## LiTl2InCl6 (#225)
r2SCAN+rVV10 results
crystal density: 4.96 g/cm³
energy above the convex hull of competing phases: 6 meV atom⁻¹
atomisation energy per atom: 3.20 eV atom⁻¹

## CaBe2Ge2-type NdNi2As2
GGA-PBEsol results
crystal density: 8.48 g/cm³
Fermi-level density of states: 0.35 per eV per atom

## NaYCdF6 (#143)
r2SCAN+rVV10 results
crystal density: 5.29 g/cm³
energy above the convex hull of competing phases: -4 meV atom⁻¹
atomisation energy per atom: 4.90 eV atom⁻¹

## MgAuSb (#129)
r2SCAN+rVV10 results
crystal density: 8.53 g/cm³
energy above the convex hull of competing phases: 184 meV atom⁻¹
atomisation energy per atom: 3.08 eV atom⁻¹
Fermi-level density of states: 0.11 per eV per atom

## SnSiS3 (Pnma)
r2SCAN+rVV10 results
crystal density: 3.32 g/cm³
energy above the convex hull of competing phases: 47 meV atom⁻¹
atomisation energy per atom: 4.12 eV atom⁻¹

## L12 HfPt3, NM calculation
r²SCAN results
crystal density: 19.78 g/cm³
atomisation energy per atom: 7.01 eV atom⁻¹
Fermi-level density of states: 0.046 per eV per atom

## Ba3Te2O9 (#194)
r²SCAN results
crystal density: 5.90 g/cm³
energy above the convex hull of competing phases: 54 meV atom⁻¹
atomisation energy per atom: 4.69 eV atom⁻¹

## Cs2Cu4O3 (#12)
r2SCAN+rVV10 results
crystal density: 4.65 g/cm³
energy above the convex hull of competing phases: 65 meV atom⁻¹
atomisation energy per atom: 3.81 eV atom⁻¹

## Tl2TiTeO6 (#146)
rev-vdW-DF2 results
crystal density: 6.49 g/cm³
energy above the convex hull of competing phases: -26 meV atom⁻¹

## sodium orthovanadate (#31)
r²SCAN results
crystal density: 2.60 g/cm³
atomisation energy per atom: 4.75 eV atom⁻¹
expt.: Na3VO4 (cubic): density 2.722 g/cm³

## CdSb2S4 (#12)
r²SCAN results
crystal density: 4.11 g/cm³
energy above the convex hull of competing phases: 15 meV atom⁻¹
atomisation energy per atom: 2.99 eV atom⁻¹

## potassium tetrafluoropalladate(II) (#139)
r2SCAN+rVV10 results
crystal density: 3.52 g/cm³
energy above the convex hull of competing phases: 18 meV atom⁻¹
atomisation energy per atom: 3.79 eV atom⁻¹